Bi1 Cl6 Tl1 in P312 was studied in rVV10, where its K$_0$ equals 12 GPa.
Ga1 In3 N3 Sb1 in Pm was studied in PBEsol, where its K$_0$ equals 66 GPa.
Within SevenNet-0 (machine-learned potential), CdGeSe2 in P4/mmm is found to have a K$_0$ of 58 GPa.
Au2 Hf1 Mg1 in P4/mmm was studied in HSE06, where its K$_0$ equals 98 GPa.
AuAs in Cmcm was studied in PBEsol, where its K$_0$ equals 90 GPa.
Within MACE-MPA-0 (machine-learned potential), Cd2 In1 La3 Mg3 Sc3 in Imm2 is found to have a K$_0$ of 48 GPa.
Within PBEsol, RbAgH3 in I4/mmm is found to have a K$_0$ of 18 GPa.
In1 Si1 Ti6 in P$\bar{6}$m2 was studied in PBEsol, where its K$_0$ equals 130 GPa.
Within PBEsol, Al1 As1 Ga1 Sb1 in P3m1 is found to have a K$_0$ of 61 GPa.
Within PBEsol, Cu4 Mg4 Sb1 Sn3 in P$\bar{4}$3m is found to have a K$_0$ of 73 GPa.
Mg3 S2 Se4 Sn3 in P$\bar{3}$m1 was studied in PET-OMAD-S (machine-learned potential), where its K$_0$ equals 60 GPa.
Within SevenNet-l3i5 (machine-learned potential), Ir1 Mg1 Rh1 Zr1 in F$\bar{4}$3m is found to have a K$_0$ of 162 GPa.
B1 Sc3 Sn1 in Pm$\bar{3}$m was studied in r2SCAN, where its K$_0$ equals 88 GPa.
Within PET-OMat-S (machine-learned potential), TiNb2WP4 in Pmm2 is found to have a K$_0$ of 176 GPa.
Ga4 N1 P1 Sb2 in Pmm2 was studied in SevenNet-0 (machine-learned potential) (remark: doubtful: it relaxed to a cell whose proportions differ from the given one's by over 8%), where its K$_0$ equals 44 GPa.
MgTiCu2 in Fm-3m was studied in r2SCAN, where its K$_0$ equals 114 GPa.